Simulation summary

formula; case; theory; remark; final-state partial charge on O from Bader analysis, including the charge of the core hole [e]; Bader electrons gained by the adsorbate upon core-hole creation (overestimates the charge transfer)
(101)-oriented α-cristobalite SiO2 with a single-silanol surface concentration of 4.9 × 10¹⁴ cm⁻²; "O atom (in C12H21O5Ti; bonded to 2 O) of the adsorbed product of the step O-Ti(C5Me5)(OMe)2* + O3 → O-Ti(OMe)2(C5Me5O3)* (earlier: Ti(C5Me5)(OMe)3 binds at O-H and loses OMe as MeOH), θ = 0.61 nm⁻²"; r²SCAN on r²SCAN+rVV10 geometries; "the product may have lower forms; less sure, as electrons probably drifted into a level that the hole pulls down"; 0.03; 0.09